{"formula": "Si(100)-(2×1), with one NH2 and one H on each dimer, and every NH2 on the same side of the row", "case": "F atom (in F4S, which has no bond to the surface; bonded to S; accepting an H bond from N; one of 2 alike) of reacted SF6 (split into F4S (with no bond to the surface) and 2 × F (on Si)), coverage 0.85 per nm²", "xc": "PBEsol ΔSCF on r2SCAN+rVV10 geometries", "remark": "its lab check passed, but had no case like this; other products may be lower", "F 1s core-level binding energy (CLBE, from the surface's pre-adsorption vacuum level, aligned to one measured peak) [eV]": 690.28}
{"formula": "amorphous HfO2 bearing 6.7 OH groups per square nanometer", "case": "F atom (bonded to C) of intact adsorbed CF2, θ = 0.84 nm⁻²", "xc": "HSE06 ΔSCF on r2SCAN+rVV10 geometries", "remark": "its lab check passed, but had no case like this; one small patch, and a learned potential made the glass; partly dissociated, with a bond stretched by over 18%; at best metastable, as a reacted form is lower; a bond of the surface opens", "F 1s core-level binding energy (CLBE, from the surface's pre-adsorption vacuum level, aligned to one measured peak) [eV]": 690.70}
{"formula": "a-HfO2/a-In3GaZn2O8 stack", "case": "added F atom (bonded to 2 In at 2.13 to 2.32 Å and 1 Ga at 2.17 Å; 2.8 Å into the amorphous In3GaZn2O8 from the interface) at an O vacancy with added F (charge +1; 2.8 Å into the amorphous In3GaZn2O8 from the interface) in a stack", "xc": "HSE06 ΔSCF", "remark": "atoms' shifts narrowly missed their lab check; one small model of the interface", "F 1s core-level binding energy referenced to the a-In3GaZn2O8 VBM (calibrated against one experimental line) [eV]": 682.95}
{"formula": "clean hexagonal La2O3(0001)", "case": "F atom (bonded to 3 La of the surface; F-surface La 2.36 to 2.98 Å) of reacted XeF2 (split into Xe (on La) and 2 × F (on La)), θ = 0.83 nm⁻²", "xc": "r2SCAN ΔSCF on r2SCAN+rVV10 geometries", "remark": "its lab check passed, but had no case like this; other products may be lower; a little less sure, as it converged slowly", "F 1s core-level binding energy (CLBE, from the surface's pre-adsorption vacuum level, aligned to one measured peak) [eV]": 688.20}
{"formula": "bare (110) face of GaAs", "case": "F atom (bonded to As of the surface) of reacted F2 (split into F (on As) and F (on Ga)), θ = 0.74 nm⁻²", "xc": "PBEsol ΔSCF on r2SCAN+rVV10 geometries", "remark": "its lab check passed, but had no case like this; other products may be lower", "F 1s core-level binding energy (CLBE, from the surface's pre-adsorption vacuum level, aligned to one measured peak) [eV]": 689.31}
{"formula": "hydroxylated (001) surface of anatase TiO2 with 4.7 terminal OH groups per nm²", "case": "F atom (bonded to Mo; F-Mo 1.83 Å; one of 2 alike) of intact adsorbed MoF6, θ = 0.78 nm⁻²", "xc": "r2SCAN ΔSCF on r2SCAN+rVV10 geometries", "remark": "its lab check passed, but had no case like this; the real surface's full reconstruction is left out; at best metastable, as a reacted form is lower", "F 1s core-level binding energy (CLBE, from the surface's pre-adsorption vacuum level, aligned to one measured peak) [eV]": 691.03}
{"formula": "bare (10-10) face of GaN", "case": "F atom (bonded to Si; one of 2 alike) of intact adsorbed SiF4, θ = 1.01 nm⁻²", "xc": "PBEsol ΔSCF on r2SCAN+rVV10 geometries", "remark": "its lab check passed, but had no case like this; partly dissociated, with a bond stretched by over 18%", "F 1s core-level binding energy (CLBE, from the surface's pre-adsorption vacuum level, aligned to one measured peak) [eV]": 691.45}
{"formula": "AlN(0001) with a 3:4 ratio of adsorbed F to top-layer Al", "case": "surface F atom (bonded to Al, and to Si of the adsorbate; 0.1 Å below the adsorbate-free surface's top heavy atom) beside intact adsorbed SiCl4, θ = 1.00 nm⁻²", "xc": "HSE06 ΔSCF on r2SCAN+rVV10 geometries", "remark": "its lab check passed, but had no case like this; the slab has an unscreened polarization field; the slab's own field lowers the top's lines by roughly 0.55 eV against the substrate's; at best metastable, as a reacted form is lower; a bond of the surface opens", "F 1s core-level binding energy (CLBE, from the surface's pre-adsorption vacuum level, aligned to one measured peak) [eV]": 694.62}
{"formula": "hydroxylated monoclinic ZrO2(-111), with 4.5 bridging OH per nm²", "case": "F atom (bonded to Si, and to Zr of the surface; one of 2 alike) of intact adsorbed SiF4, coverage 0.75 per nm²", "xc": "PBEsol ΔSCF on r2SCAN+rVV10 geometries", "remark": "its lab check passed, but had no case like this; a bond of the surface opens", "F 1s core-level binding energy (CLBE, from the surface's pre-adsorption vacuum level, aligned to one measured peak) [eV]": 690.13}
{"formula": "simulation model 2 of a non-crystalline SiO2 layer over non-crystalline InGaZnO4", "case": "added F atom (bonded to 2 In at 2.10 to 2.24 Å with an angle of 111°; 0.9 Å into the amorphous InGaZnO4 from the interface) at an O vacancy with added 2 F (charge 0; at the interface) in a stack", "xc": "PBEsol ΔSCF on HSE06 geometries", "remark": "atoms' shifts narrowly missed their lab check; one small model of the interface", "F 1s core-level binding energy referenced to the a-InGaZnO4 VBM (calibrated against one experimental line) [eV]": 682.86}